Task: estimate the DFT (r2SCAN) result for Ca2MgZn6 in P-3m1.
Answer: magnitude of e²qQ/h at the Mg site 0.413 MHz, highest nuclear quadrupole resonance frequency of magnesium 0.124 MHz, Zn-site V_zz -1.48 ×10²¹ V/m², Zn quadrupolar asymmetry parameter η_Q 0.75, magnitude of e²qQ/h at the Zn site 4.38 MHz and highest nuclear quadrupole resonance frequency of zinc 1.21 MHz

Task: estimate the r2SCAN+U result for VSbO2Br in P2_1/m.
Answer: spacing between the uppermost valence band and the next one of like spin 0.01 eV